K2Mo2O7 [P-1]; r²SCANh; static k value 10 [observed: static permittivity 9.8 (ceramic, 298 K, microwave frequency, 94.1% dense, cold sintered at 120 C)]
AlSb; r²SCAN+rVV10; static k value 11 [observed: static permittivity 11 (zincblende)]
zinc-blende BN; revPBE; static k value 7 [observed: static permittivity 7.1 (cubic, 300 K, IR reflectivity)]
α-SnS [Pnma]; LDA; static k value 48 [observed: static permittivity 32 (orthorhombic, distorted NaCl)]